Calculated properties

Formula & Space group & System & Method & Result \\
\hline
Al$_{4}$GeHfO$_{10}$ & Amm2 & at 10 gigapascals & r2SCAN+D3(BJ)-ATM & cell volume per atom 9.9 Å3/atom \\
Zn$_{2}$RuY$_{3}$ & P4/mmm & - & rev-vdW-DF2 & E$_{f}$ -0.41 eV per atom \\
WSi$_{2}$C$_{3}$ & Imm2 & uniaxial [001] strain of -0.75% & r2SCAN & longest Si–X distance (X = first-shell neighbor) 1.895 Å; average Poisson strain 0.231 % \\
MgNaBN$_{2}$ & I$\bar{4}$m2 & - & HSE06 & computed bandgap 2.93 eV \\
α-Zr & P6$_{3}$/mmc & +4.5% shear, axes [11$\bar{2}$0] and [0001] & r2SCAN & ⟨d$_{NN}$⟩ 3.133 Å; shortest Zr nearest-neighbour distance 3.133 Å; longest Zr–X distance (X = first-shell neighbor) 3.251 Å \\
Mg2CdZnS4 & R3m & - & MS0 & hole conductivity effective mass (directional harmonic mean) 0.628 m0 \\
SnHfCu & P6$_{3}$mc & - & r2SCAN & cell volume per atom 18.4 Å3/atom \\
W$_{2}$OF$_{8}$ & C2/m & +2.4% biaxial strain parallel to (001) & r2SCAN+rVV10 & cell volume per atom 15.8 Å3/atom \\
AgCdPO$_{4}$ & I$\bar{4}$ & - & PBEsol & hole conductivity effective mass (directional harmonic mean) 3.773 m0; Voigt–Reuss–Hill shear modulus 9.41 GPa; Young's modulus (Voigt–Reuss–Hill average) 26.94 GPa; C$_{11}$ 93.33 GPa; C$_{12}$ 77.91 GPa \\
LiLu2NbO6 & R3 & - & MACE-MPA-0 (machine-learned potential) & cell volume per atom 13.0 Å3/atom \\
Sr2AsCl & R-3m & - & vdW-DF2 & C$_{13}$ 17.47 GPa; C$_{33}$ 38.29 GPa; C$_{44}$ 16.29 GPa; Poisson's ratio (Voigt–Reuss–Hill average) 0.249; v$_{L}$ (polycrystal) 3.800 km/s; S-wave velocity of the polycrystalline material 2.195 km/s \\
Ga5N4As & R3m & - & LDA & density of electronic states g(E) within roughly 0.2 eV on either side of the Fermi level 0.134 states/eV per atom \\